Calculated properties

When Ti2TaAl3 (space group Cmmm) is calculated with r²SCAN, the R(450 nm) is 49 %, the R(550 nm) is 49 %, the R(633 nm) is 52 % and the R(650 nm) is 52 %.
When Ti2Nb6Mo (space group P-1, triclinic) is calculated with r²SCAN, the interband part of Im ε(ω) at a photon energy of 3 eV is 17 and the interband part of Im ε(ω) at a photon energy of 5 eV is 15.
When lithium persulfide (space group P42/mnm, tetragonal) is calculated with r²SCAN, the mean Li Bader volume is 3.7 Å^3 and the mean S Bader volume is 34.3 Å^3.
When Ca6AuIn3 (space group P21/m, monoclinic) is calculated with r²SCAN, the density of states at the Fermi level is 0.35 per eV per atom.
We ran r²SCAN on LaAg5 (space group P6/mmm, hexagonal) and found that its CIELAB lightness L* is 84, its CIE a* is 2, its b* is 11 and its C* is 11.
We ran r²SCAN on BaNiSn2 (space group Cmmm) and found that its number of 5p electrons per tin atom in filled states is 3.2 and its mean energy of the filled tin 5p states measured from the Fermi level is -2.37 eV.
We ran r²SCAN on Sr3CaZn4 (space group P4/mmm) and found that its width of the energy range where the principal components of Re ε differ in sign is 0.00 eV and its average interband dielectric loss factor ε″ over the 800–2500 nm band is 24.
When SrAu2(NH3)2 (space group C2/m, monoclinic) is calculated with HSE, the calculated energy band gap is 0.00 eV.
When ZnMnCr2O6 (space group R3, rhombohedral) is calculated with r²SCAN+U, the ΔEf is -2.09 eV per atom.
We ran r²SCAN+U on KTlPuCl6 (space group Cc, monoclinic) and found that its magnetization M is 0.44 μ_B/atom.
We ran r²SCAN on Zr3RuS6 (space group R-3, rhombohedral) and found that its mean Zr Bader volume is 12.8 Å^3, its mean Ru Bader volume is 14.5 Å^3 and its mean S Bader volume is 23.7 Å^3.
We ran r²SCAN shifted to the HSE06 gap on Na2Cu2PaSe4 (space group C2/m, monoclinic) and found that its refractive index (589 nm, nearly ⊥ ab plane) is 2.57, its refractive index at 589 nm in a direction 38° from the b axis is 2.78 and its refractive index at 589 nm for light polarized at 38° to a is 2.80.